DFT results

DFT-HSE06 run on Cu2CoSiTe4 (I-42m) (remark: not the ground state) finished: maximum local spin moment = 2.479 μ_B
DFT-PBEsol run on V5CuFe4 (P4/mmm) finished: density of electronic states g(E) within roughly 0.2 eV on either side of the Fermi level = 1.133 states/eV per atom, spin polarisation near the Fermi level = 4.21 %, maximum local spin moment = 0.541 μ_B
DFT (LDA) run on Ni5Sc4Y (P4/mmm, #123), constrained to the YSc4Ir5 lattice (remark: doubtful) finished: density of electronic states g(E) within roughly 0.2 eV on either side of the Fermi level = 0.762 states/eV per atom
optB88-vdW run on ZrTaHf2S8 (P3m1, #156) finished: formation energy from the elements = -1.6 eV/atom
MS-B86bl run on NbV2C (Cmcm) finished: reflectance at 589 nm = 54.56 %, refractive index at a wavelength of 589 nm = 4.034, extinction coefficient at 589 nm = 3.189, refractive index at a wavelength of 193 nm = 1.660, extinction coefficient at 193 nm = 2.535
DFT-r2SCAN run on MoLaN3 (P2_1/m, #11), biaxially strained by -2% in the (001) plane finished: energy relative to the unstrained structure = 7.914 meV per atom, average in-plane normal stress (+ tensile, − compressive) = -3.541 GPa
optPBE-vdW run on W5V4Ta (P4/mmm, #123) finished: density of electronic states g(E) within roughly 0.2 eV on either side of the Fermi level = 0.821 states/eV per atom
MS1 run on ZrPo (P6_3/mmc, #194), +0.5% axial strain in the [1-100] direction finished: density of electronic states g(E) within roughly 0.2 eV on either side of the Fermi level = 0.308 states/eV per atom, energy relative to the unstrained structure = 0.153 meV per atom, uniaxial normal stress (compression negative) = 0.421 GPa
r²SCAN+D3(BJ) run on PdZrSi (Pnma, #62), biaxially strained by +4.5% in the (001) plane finished: energy relative to the unstrained structure = 60.16 meV per atom, average in-plane normal stress (+ tensile, − compressive) = 12.22 GPa
PBEsol+DMFT run on Cu3CoIr4Sr8 (R3m, #160) finished: long-time d-shell moment in the paramagnet (maximum over sites) = 1.078 μ_B, largest instantaneous d-shell moment m_inst = 1.603 μ_B, quasiparticle mass renormalization = 1.609
SevenNet-0 (machine-learned potential) run on W2NbTa (Pmmm, #47) finished: polycrystalline shear modulus in the Voigt-Reuss-Hill approximation = 43.58 GPa, Hill-averaged Young's modulus = 123.6 GPa, Poisson's ratio (Voigt–Reuss–Hill average) = 0.418, longitudinal sound velocity vl (polycrystalline) = 4.463 km s⁻¹, polycrystalline shear wave velocity = 1.674 km s⁻¹, θD from elastic constants = 219.4 K
DFT-PBEsol run on ZnLaSbS (R-3m, #166) finished: volume = 26 Å3/atom
rev-vdW-DF2 run on GaS (gallium(II) sulfide) (R-3m, #166), biaxially strained by +2% in the (10-10) plane finished: me* = 0.19 mₑ
DFT-PBEsol run on WTaSiGe3 (C2) finished: volume = 15 Å3/atom
PET-OMat-S (machine-learned potential) run on CdSn3S4 (Pm-3m, #221) finished: polycrystalline shear modulus in the Voigt-Reuss-Hill approximation = 26.96 GPa, Hill-averaged Young's modulus = 69.96 GPa, elastic constant C11 = 127.1 GPa, elastic constant C12 = 22.93 GPa, elastic constant C44 = 16.78 GPa, Poisson's ratio (Voigt–Reuss–Hill average) = 0.298
LAK run on K2CAs2 (C2/m, #12) finished: direction-averaged hole mass mh (harmonic mean) = 1.201 mₑ
SevenNet-l3i5 (machine-learned potential) run on Ag2V3TiZr6 (Cmmm, #65) finished: formation energy from the elements = 0.0 eV/atom
HSEsol run on Li2Ba2SbBi (P-6m2, #187), shear strain of +4.5% between the [0001] and [11-20] directions finished: calculated direct band gap = 1.220 eV
MACE-MPA-0 (machine-learned potential) run on In6Au3Pd (P3m1, #156) finished: bulk modulus B = 58 GPa
DFT-HSE06 run on Cu2MgSiSSe3 (Cm, #8), biaxially strained by -1.6% in the (001) plane finished: volume = 21 Å3/atom
DFT-HSE06 run on GaTi5 (Cmmm, #65), constrained to the Ti5Sn lattice finished: density of electronic states g(E) within roughly 0.2 eV on either side of the Fermi level = 0.928 states/eV per atom
OFR2 run on CBrN (P4/nmm, #129) (remark: doubtful: it includes the strain energy of another functional's geometry) finished: formation energy from the elements = 0.4 eV/atom; vs observed: CBrN (Pmmn): formation enthalpy = 33.58 kcal/mol (298 K)
DFT-PBEsol run on Al4CuPtCa2 (Amm2, #38) finished: formation energy from the elements = -0.6 eV/atom
DFT-r2SCAN run on Ga2AlZn3Au6Sr3 (F222, #22), biaxially strained by -1% in the (010) plane finished: a = 6.124 Å, cell parameter along the b axis = 11.49 Å, cell parameter along the c axis = 18.26 Å, crystallographic density Dx = 9.343 g cm⁻³, average nearest-neighbor distance ⟨dNN⟩ = 2.745 Å, d_min(Zn–first shell) = 2.600 Å
PET-MAD-S 1.6 (machine-learned potential) run on AlGaMgSe3Te (P1, #1) finished: formation energy from the elements = -0.9 eV/atom
DFT-PBEsol run on Nb4GaC2 (R-3m), -2% uniaxial strain along [11-20] finished: density of electronic states g(E) within roughly 0.2 eV on either side of the Fermi level = 0.433 states/eV per atom, energy relative to the unstrained structure = 5.209 meV per atom, uniaxial normal stress (compression negative) = -5.960 GPa
DFT-HSE06 run on AlRu7 (I4/mmm, #139) finished: formation energy from the elements = 0.0 eV/atom
AM05 run on Hf3Y4Ge3O18 (Cm, #8) (remark: doubtful: it includes the strain energy of another functional's geometry) finished: formation energy from the elements = -2.8 eV/atom
PET-OMat-S (machine-learned potential) run on Cr2CN (Pmmn, #59) finished: total-energy difference E − E(ordered P-6m2) = 6.901 meV per atom
OFR2 run on Ni3Se4 (trinickel tetraselenide) (Fd-3m, #227), biaxially strained by +1.5% in the (001) plane finished: density of electronic states g(E) within roughly 0.4 eV on either side of the Fermi level = 0.650 states/eV per atom
DFT-HSE06 run on Ba3IrO6 (Fm-3m) finished: calculated bandgap = 1.6 eV
DFT-PBEsol run on IrCoCu2Al6 (P-3m1), P-3m1 order with 33% unlike pairs finished: density of electronic states g(E) within roughly 0.4 eV on either side of the Fermi level = 0.286 states/eV per atom, total-energy difference E − E(ordered P3m1) = 0.159 meV per atom